First-principles data

C2/m NbSb2(20-1) on R-3m AgScO2(01-12)
functional: r2SCAN+rVV10
remark: this method failed a lab check: work of separation
work of separation: 0.795 J/m²

interface between CoAl(110) and TaC(001) (rock salt type)
functional: r2SCAN+rVV10
work of separation: 2.85 J/m²
work of adhesion (at most twice the metal's surface energy): 2.85 J/m²
contact angle: 86.2 degrees
spacing: 2.04 Å

rock-salt NbN(100) on top of RbLaO2(0001)
functional: r2SCAN+rVV10 with HSE06 band edges
remark: this method failed a lab check: a barrier's change between two metals on one substrate
electron barrier: 4.01 eV
hole barrier: 0.731 eV

P-3m1 CaMg2As2(10-11) on P63mc BeO(10-10)
functional: r2SCAN+rVV10
work of separation: 0.661 J/m²
shortest distance across: 2.16 Å
interface dipole: 0.373 eV

Li(100) on top of CdUO4(010)
functional: r2SCAN+rVV10 with HSE06 band edges
remark: this method failed a lab check: a barrier's change between two metals on one substrate
electron barrier: 0.722 eV
hole barrier: 2.78 eV

Hg0.1875Zn0.6875Cd0.125S0.1875Te0.8125/InAs0.5P0.1875Sb0.3125 on CdSe0.75Te0.25(110)
functional: HSE06+SOC
remark: this method failed a lab check: barrier for electrons
electron barrier from the first layer into the second: -0.694 eV

InSb(110)/TiS3(10-1) junction
functional: r2SCAN+rVV10
work of separation: 0.386 J/m²
shortest distance across: 2.65 Å
interface dipole: -0.471 eV

CsF(100)/PbSe(100) junction
functional: r2SCAN+rVV10
work of separation: 0.355 J/m²
shortest distance across: 3.07 Å
interface dipole: -1.57 eV

AgGaSe2(101) on top of AlInAs2(100) [zincblende (110)]
functional: r2SCAN+rVV10 with HSE06 band edges
valence offset (film less substrate): -0.291 eV
conduction offset (film less substrate): -0.300 eV

Im-3m Li(100) on P6/mmm LaZn5(11-21)
functional: r2SCAN+rVV10
work of separation: 1.55 J/m²
shortest distance across: 2.57 Å
contact potential: -0.816 eV

Fm-3m CoSi2(111) on R-3m RbSmO2(0001)
functional: r2SCAN+rVV10
shortest distance across: 3.63 Å
interface dipole: 3.22 eV

MoSTe/WSe2 van der Waals heterostructure
functional: r2SCAN+rVV10 with HSE06 band edges
electron barrier from the lower sheet into the upper: 0.207 eV

AlxGa1−xAs (x = 0.9375)/In0.25Ga0.75As0.75P0.25 heterostructure, strained to GaAs (001)
functional: HSE06+SOC
electron barrier from the first layer into the second: -0.214 eV
hole barrier from the first layer into the second: -0.526 eV
theoretical first layer's gap: 1.97 eV
theoretical second layer's gap: 1.23 eV

Fm-3m Co2FeAl(111) on P63/mmc TlInS2(0001)
functional: r2SCAN+rVV10
remark: this method failed a lab check: work of separation
work of separation: 1.36 J/m²

P3m1 CuScS2(11-20) on P4/nmm Bi2OS2(001)
functional: r2SCAN+rVV10 with HSE06 band edges
valence offset (film less substrate): 0.254 eV
conduction offset (film less substrate): 1.16 eV

wurtzite indium monoantimonide (space group P63mc)
functional: r²SCAN
work of adhesion to Zn(0001) by r2SCAN: 0.47 J/m²
energy of the interface with Zn(0001) by r2SCAN: 0.30 J/m²
wetting ratio with Zn(0001) by r2SCAN: 0.60